Task: estimate the r2SCAN+rVV10 result for the initially bare amorphous InGaZnO$_4$ surface after substitution of 2 F for each of 1.7 O atoms per nm² (lateral cell area of 1.16 nm²) (remark: one patch of a glass that a learned potential made).
Answer: mean Bader charge of added F bonded to 1 Ga -0.73 e and average F-Ga distance for added F with 1 bonded Ga neighbors 1.741 Å

Q: What does r2SCAN+rVV10 give for a rearranged model of OH-containing a-SiO$_2$ with HCl adsorbed at an areal density of 4.1 nm⁻² (lateral cell area of 1.45 nm²) (remark: a rebuilt layer, which a real surface needn't reach; one patch of a glass that a learned potential made)?
A: The mean Bader charge of added H bonded to 1 O is 0.65 e and the average H-O distance for added H with 1 bonded O neighbors is 0.995 Å.